DFT results

transition-state theory on HSE06-D3(BJ)//r2SCAN+rVV10 run on amorphous WO₃ with 4.1 OH/nm² (model of the native oxide on W), reaction O-H* + Ru(EtCp)2 → O-Ru(EtCp)* + EtCpH (Ru(EtCp)2 = bis(ethylcyclopentadienyl)ruthenium) at a full inhibitor layer of acetic acid (bound by AcOH + OH* → C2H3O2* + H2O; 3.4 per nm²), supercell area 1.46 nm², p_gas = 10 Pa (remark: not checked against measurements; from a constrained structure, not a true saddle; its electronic state is in doubt; one patch of a glass that a learned potential made; with estimated vibrations) finished: k_B T² d ln k/dT for the reaction from the adsorbed state at 250 °C = 3.50 eV, common logarithm of the forward reaction rate coefficient (per second, from the adsorbed state) at 250 °C = -20.5, log10 of the reactive sticking coefficient at 250 °C = -30.9